Computed values

compound & symmetry & case & theory & remark & result \\
\hline
MoSi2 & I4/mmm & dissolved Sn, rich limits set by the pure elements or spontaneous vacancies, ignoring other compounds & PBEsol on r2SCAN geometries & not checked against measurements; may not be converged with the cell's size; a lower, disordered structure isn't counted; this route is in doubt & equilibrium activation energy for diffusion by the interstitial mechanism, relative to its most stable site (Mo-rich limit) 8.47 eV; equilibrium activation energy for diffusion by the interstitial mechanism, relative to its most stable site (Si-rich limit) 7.57 eV \\
TaSi2 & P6222 & dissolved Zn, rich limits set by the pure elements or spontaneous vacancies, ignoring other compounds & RPBE on r2SCAN geometries & not checked against measurements & equilibrium activation energy for diffusion by the interstitial mechanism, relative to its most stable site (Ta-rich limit) 4.71 eV; equilibrium activation energy for diffusion by the interstitial mechanism, relative to its most stable site (Si-rich limit) 4.04 eV \\
W2C & P-31m, no. 162 & cobalt impurity atoms dissolved, Δμi ≤ 0 and vacancy E_f ≥ 0 as the only bounds on the rich limits, no limits from other compounds & DFT-r2SCAN & not checked against measurements & equilibrium activation energy for diffusion by the interstitial mechanism, relative to its most stable site (W-rich limit) 4.00 eV; equilibrium activation energy for diffusion by the interstitial mechanism, relative to its most stable site (C-rich limit) 4.04 eV \\
TaN & P-6m2, no. 187 & titanium impurity atoms dissolved, Δμi ≤ 0 and vacancy E_f ≥ 0 as the only bounds on the rich limits, no limits from other compounds & PBEsol on r2SCAN geometries & not checked against measurements; this route is in doubt & equilibrium activation energy for diffusion by the interstitial mechanism, relative to its most stable site (Ta-rich limit) 13.62 eV; equilibrium activation energy for diffusion by the interstitial mechanism, relative to its most stable site (N-rich limit) 16.29 eV \\
TiSi2 & Fddd & dissolved Nb, rich limits set by the pure elements or spontaneous vacancies, ignoring other compounds & RPBE on r2SCAN geometries & not checked against measurements; a lower, disordered structure isn't counted; this route is in doubt & equilibrium activation energy for diffusion by the interstitial mechanism, relative to its most stable site (Ti-rich limit) 4.16 eV; equilibrium activation energy for diffusion by the interstitial mechanism, relative to its most stable site (Si-rich limit) 5.71 eV \\